compound & space group & functional & Hf 5d contribution to N(EF) in states per eV per Hf atom & Ga 4s contribution to N(EF) in states per eV per Ga atom & Ga 4p contribution to N(EF) in states per eV per Ga atom & N 2p contribution to N(EF) in states per eV per N atom \\
\hline
Hf₂GaN & R3m & DFT-r2SCAN & 0.47 & 0.014 & 0.17 & 0.047 \\